Calculated properties

V₂Cu (Fmmm), biaxially strained by +0.8% in the (001) plane / r²SCAN / lattice constant a 3.196 Å / lattice constant b 3.872 Å / lattice constant c 12.37 Å / density 7.177 g/cm³ / mean distance to the nearest neighbour 2.510 Å / shortest distance from V to its first shell of neighbours 2.510 Å
Sc₅YN₆ (P4/mmm) / GGA-PBEsol / lowest optical phonon at the zone centre (negative if imaginary) 120.8 cm⁻¹
Mg3Cd2ZnTe6 (P-4m2), +1% uniaxial strain along [001] / HSE12s / calculated band gap 2.38 eV
Al₂Ti₂O₇ (C2/m) / GGA-PBEsol / volume 11.4 Å³ per atom
Rb₂TeBr₂Cl₂I₂ (C2/m), uniaxially strained by -4.5% along [010], zero transverse strain / evGW0@r²SCAN / calculated smallest direct gap 3.702 eV
Nb₃Ag₄ (I4/mmm) / r²SCAN / density of states within about 0.2 eV of the Fermi level 0.604 states/eV per atom
MgPd₄Ag₄ (I4/mmm), biaxially strained by -3% in the (110) plane / GGA-PBEsol / volume 15.2 Å³ per atom
Ag₂ReF₆ (P3̄m1) / GGA-PBEsol / density 7.319 g/cm³ / mean distance to the nearest neighbour 2.096 Å / lattice constant a 5.697 Å / lattice constant c 4.165 Å / mean distance from the Ag site to its 12 nearest neighbours 2.739 Å